{"compound": "cubic Cu2O (red copper oxide)", "space_group": "Pn-3m", "method": "r²SCAN+SOC", "theoretical maximum bandgap in the neighbourhood of the Fermi energy [eV]": 0.707, "theoretical occupied-unoccupied gap [eV]": 0.707, "experimental value": "band gap 2.2 eV (0 K)"}
{"compound": "tetragonal FePt6Cu", "space_group": "P4/mmm", "system": "substitutional Ru impurity at the Fe site, on 1 of 4 sublattice sites", "method": "r²SCAN+rVV10", "density of states within about 0.4 eV of the Fermi energy [states/eV per atom]": 0.811, "degree of spin polarisation around E_F [%]": -3.26, "total spin magnetic moment of the cell [μ_B]": 16.73, "maximum local spin moment [μ_B]": 3.569}
{"compound": "tetragonal Pb4MgSe4S", "space_group": "I4", "method": "r²SCAN", "average volume per atom [Å³/atom]": 27.5}
{"compound": "cubic CaInF6(001) surface", "space_group": "Fm-3m", "system": "t_film = 17.2 Å", "method": "HSE06", "WF [eV]": 11.08}